Computed values

1. bare TiN(100), reaction [C3H4F3S]* + Ru(EtCp)2 → EtCp* + [C3H4F3S]Ru(EtCp) (Ru(EtCp)2 = bis(ethylcyclopentadienyl)ruthenium) at a full inhibitor layer of CF3C2H4SH (bound by CF3C2H4SH → C3H4SF3* + ½ H2; 5.6 per nm²), 1.78 nm² cell, gas at 10 Pa: transition-state theory on optB88-vdW//r²SCAN+rVV10 (remark: not checked against measurements; from a constrained structure, not a true saddle; the final products' energy is unknown; with estimated vibrations) log10 of the net turnover frequency in s⁻¹ at 150 °C, neglecting competing reactions -139.9, log10 of the net turnover frequency in s⁻¹ at 250 °C, neglecting competing reactions -113.3, log10 of the net turnover frequency in s⁻¹ at 350 °C, neglecting competing reactions -95.2
2. amorphous HfO₂ film surface with an areal OH density of 6.7/nm², reaction O-H* + Hf(NMe2)4 → O-Hf(NMe2)3* + HNMe2 (Hf(NMe2)4 = tetrakis(dimethylamido)hafnium) at a full inhibitor layer of hexanethiol (bound by HexSH + OH* → C6H13S* + H2O; 4.2 per nm²), less one molecule per cell,, 1.19 nm² cell, gas at 10 Pa: transition-state theory on HSE06-D3(BJ)//r²SCAN+rVV10 (remark: not checked against measurements; from a constrained structure, not a true saddle; one patch of a glass that a learned potential made; the separated products may be too high; the top may be a constrained point on the way into the layer; with estimated vibrations) log10 of the net turnover frequency in s⁻¹ at 150 °C, neglecting competing reactions -13.9, log10 of the net turnover frequency in s⁻¹ at 250 °C, neglecting competing reactions -12.3
3. Cu (111), bare, reaction [C4H7O2]* + Hf(NMe2)4 → NMe2* + [C4H7O2]Hf(NMe2)3* (Hf(NMe2)4 = tetrakis(dimethylamido)hafnium) at a full inhibitor layer of butanoic acid (bound by nPrCOOH → C4H7O2* + ½ H2; 6.1 per nm²), less one molecule per cell,, 1.48 nm² cell, gas at 10 Pa: transition-state theory on optB88-vdW//r²SCAN+rVV10 (remark: not checked against measurements; a product has no bond to the surface, and might desorb; with estimated vibrations) log10 of the net turnover frequency in s⁻¹ at 150 °C, neglecting competing reactions -27.4, log10 of the net turnover frequency in s⁻¹ at 250 °C, neglecting competing reactions -23.2, log10 of the net turnover frequency in s⁻¹ at 350 °C, neglecting competing reactions -20.3
4. Ru (0001), bare, reaction TiI4 → TiI3* + I* at a full inhibitor layer of aniline (bound by aniline → C6H6N* + ½ H2; 1.9 per nm²), less one molecule per cell,, 1.57 nm² cell, gas at 10 Pa: transition-state theory on optB88-vdW//r²SCAN+rVV10 (remark: not checked against measurements; an unconfirmed saddle; other bonds change too; with estimated vibrations) log10 of the net turnover frequency in s⁻¹ at 250 °C, neglecting competing reactions 4.0, log10 of the net turnover frequency in s⁻¹ at 400 °C, neglecting competing reactions 3.9, log10 of the net turnover frequency in s⁻¹ at 550 °C, neglecting competing reactions 3.9
5. amorphous SiO₂ with a methylated surface, used as a model of SiOCH, having 2.8 Si-CH₃ and 1.4 OH per square nanometer, reaction O-H* + Mn(iPr-amd)2 → O-Mn(iPr-amd)* + HiPr-amd (Mn(iPr-amd)2 = bis(N,N'-diisopropylacetamidinato)manganese), 1.45 nm² cell, gas at 10 Pa: transition-state theory on rev-vdW-DF2//r²SCAN+rVV10 (remark: this method missed its lab check on sticking probabilities; an upper limit; no saddle was found; one patch of a glass that a learned potential made; the slab may have a lower form) log10 of the net turnover frequency in s⁻¹ at 150 °C, neglecting competing reactions 4.1, log10 of the net turnover frequency in s⁻¹ at 250 °C, neglecting competing reactions 4.1, log10 of the net turnover frequency in s⁻¹ at 350 °C, neglecting competing reactions 4.0, log10 of the net turnover frequency in s⁻¹ at 450 °C, neglecting competing reactions 4.0
6. W (110), bare, reaction MoO2(acac)2 → C10H13MoO6* + H* (by C-H scission; MoO2(acac)2 = bis(acetylacetonato)dioxomolybdenum) at a full inhibitor layer of (dimethylamino)trimethylsilane (bound by SiMe3(NMe2) → SiC5H14N* + ½ H2; 2.0 per nm²), 1.48 nm² cell, gas at 10 Pa: transition-state theory on optB88-vdW//r²SCAN+rVV10 (remark: not checked against measurements; assumes that the H is carried off; with estimated vibrations) log10 of the net turnover frequency in s⁻¹ at 150 °C, neglecting competing reactions -18.1, log10 of the net turnover frequency in s⁻¹ at 250 °C, neglecting competing reactions -12.2, log10 of the net turnover frequency in s⁻¹ at 350 °C, neglecting competing reactions -8.1
7. Mo(110), with half a layer of O in threefold hollows (2×1), reaction MoCl5 → MoCl4* + Cl*, 1.12 nm² cell, gas at 10 Pa: transition-state theory on r²SCAN+rVV10 (remark: this method missed its lab check on sticking probabilities; a higher saddle may lie on the way; an upper limit; includes a rearrangement of the surface; no saddle was found; the adsorbed molecule has a nearly broken bond) log10 of the net turnover frequency in s⁻¹ at 150 °C, neglecting competing reactions 4.2, log10 of the net turnover frequency in s⁻¹ at 250 °C, neglecting competing reactions 4.1, log10 of the net turnover frequency in s⁻¹ at 350 °C, neglecting competing reactions 4.1, log10 of the net turnover frequency in s⁻¹ at 450 °C, neglecting competing reactions 4.1